Simulation summary

| Formula | Symmetry | System | Theory | Result |
|---|---|---|---|---|
| AlWNb2 | Fm-3m | - | r²SCAN-L | volume 16.9 Å³/atom |
| ZnMgO2 | I41/amd | -2.4% strain applied along the [001] axis | PET-MAD-S 1.6 (machine-learned potential) | mean lattice thermal conductivity at 300 K 15.29 W/(m K); lattice thermal conductivity across the c axis at 300 K 14.76 W/(m K); lattice thermal conductivity along the c axis at 300 K 16.35 W/(m K); mean lattice thermal conductivity at 300 K with a single isotope of each element 15.50 W/(m K) |